{"compound": "aqueous Nb–N bond cleavage by HF and H3O⁺ in the NbO(OH)2-NHNbO(OH)2 cluster model of an oxidized niobium nitride surface", "system": "3 further explicit waters, etchant at 1 mol/L, its parts already together, a path on which the metal first binds the new group", "method": "ωB97M-V/C-PCM//B3LYP-D4", "remark": "this method missed its lab check; includes the metal's uptake of water; the metal may hold too few waters; forms with a further bridge, which can be much lower, were left out", "ΔG(separated reactants → reactant complex) at 25 °C [kJ mol⁻¹]": -63.2, "ΔG at 25 °C from the separated reactants to the first transition state (Nb–F bond formation with hydrogen transfer) [kJ mol⁻¹]": -70.0, "ΔG of the intermediate vs. separated reactants (bond intact, new ligand other than H2O on the metal, 25 °C) [kJ mol⁻¹]": -142.8, "ΔG of TS2 vs. separated reactants (Nb–N cleavage, 25 °C) [kJ mol⁻¹]": -89.9, "G(product complex) − G(separated reactants) at 25 °C [kJ mol⁻¹]": -205.1}
{"compound": "Σ3 asymmetric tilt grain boundary with (55-1) and (117) boundary planes about the [1-10] axis in CsCl-type RuAl", "method": "r²SCAN", "minimum Al-Al distance [Å]": 2.49, "shortest aluminum-ruthenium distance [Å]": 2.42, "minimum Ru-Ru distance [Å]": 2.32}